tetragonal Cu4Mn13Al11Te32 (space group P-4) / r²SCAN+rVV10 / density: 4.93 g/cm³ / energy above competing phases: 33 meV/atom / states at Fermi level: 0.24 per eV per atom
rhombohedral ZnIn3AsSe4 (space group R3m) / r²SCAN+rVV10 / static dielectric constant: 9.8